Computed values

With DFT (PBEsol), we obtain for the band of the umbrella of CH3 bonded to N (one mode per cell) at the reacting site after the step O-HfCl3* + MeNH2 → O-HfCl2(NHMe)* + HCl (earlier: HfCl4 binds at O-H and loses Cl as HCl) on alpha-cristobalite SiO₂ (101) surface carrying 4.9 × 10¹⁴ single silanols/cm² (1.6 nm² cell) (remark: such values missed their lab check in r2SCAN+rVV10; another conformer than in r2SCAN+rVV10; the product may have lower forms) a harmonic vibrational frequency of 1385 cm^-1.
Calculations on the band of the Si-N stretch of NH2 bonded to Si (mixed with the motion of the slab's own bonds; one mode per cell) at the reacting site before the step N-H* + SiHCl3 → N-SiHCl2* + HCl on (0001)-oriented β-Si₃N₄ with 6.0 NH₂ and 6.0 NH surface species per nm² (1.5 nm² cell) with r²SCAN+rVV10 (remark: such values missed their lab check in r2SCAN+rVV10) yield a harmonic vibrational frequency of 839 cm^-1 and a harmonic wavenumber after deuteration (H → D) of 798 cm^-1.